DFT results

According to BEEF-vdW, Er6Pd2Pt (No. 189) has a ΔE_f of -0.68 eV per atom.

According to r2SCAN+rVV10, MgHg2 (No. 194) has a ΔE_f of -0.11 eV per atom. As measured, MgHg2 (I4/mmm) has a formation enthalpy of -60.5 kJ/mol (298 K, Knudsen effusion mass spectrometry).

At the r²SCAN level, TiTa3S6 (No. 182) shows a ΔE_f of -1.41 eV per atom.

At the BEEF-vdW level, Au2InAl2Sn (P-4m2) shows a ΔE_f of -0.20 eV per atom.

According to r2SCAN+D4, Lu2C (No. 136) has a ΔE_f of -0.38 eV per atom.

At the r²SCAN level, Li31MnO8SCl15 (No. 99) shows a ΔE_f of -1.97 eV per atom.

At the r²SCAN level, YBeAlO4 (Pnma) shows a ΔE_f of -3.40 eV per atom.

At the r²SCAN level, Tb6ThSe8 (No. 225) shows a ΔE_f of -2.06 eV per atom.

At the r²SCAN level, Pr3Y2Pt3 (No. 193) shows a ΔE_f of -0.97 eV per atom.

At the HSE06 level, Zn2Ni11O13 (Immm) shows a ΔE_f of -1.47 eV per atom.

According to r2SCAN+rVV10, HfNb3Se2 (No. 12) has a ΔE_f of -0.74 eV per atom.

At the vdW-DF3-opt2 level, Y2Te3 (R-3m) shows a ΔE_f of -1.39 eV per atom.

At the r²SCAN level, RbTl3V2O7 (No. 156) shows a ΔE_f of -1.99 eV per atom.

At the r2SCAN+rVV10 level, In7Cl9 (No. 205) shows a ΔE_f of -1.14 eV per atom.

At the r2SCAN+rVV10 level, Ga12SbAs2P9 (No. 23) shows a ΔE_f of -0.46 eV per atom.

According to r²SCAN, CuSn4S8 (F-43m) has a ΔE_f of -0.46 eV per atom.

According to r²SCAN, MgRhGa2 (No. 225) has a ΔE_f of -0.37 eV per atom.

According to r²SCAN, W35C37 (No. 38) has a ΔE_f of -0.07 eV per atom.

At the r²SCAN level, ordered BeGe0.4Si0.6N2 (No. 21) shows a ΔE_f of -1.14 eV per atom.

According to r2SCAN+U, MoO(AsO4) (No. 85) has a ΔE_f of -1.68 eV per atom.

At the r2SCAN+rVV10 level, TiS2 (No. 62) shows a ΔE_f of -1.50 eV per atom. Measurements on TiS2 (hexagonal, P-3m1) find a formation enthalpy of -407.1 kJ/mol (298 K).

At the r²SCAN level, Tc2AlGe3 (Amm2) shows a ΔE_f of -0.22 eV per atom.

According to r2SCAN+rVV10, MgBe3Te4 (No. 115) has a ΔE_f of -0.56 eV per atom.

According to r²SCAN, Ge2(CN2)N2 (No. 61) has a ΔE_f of 0.02 eV per atom.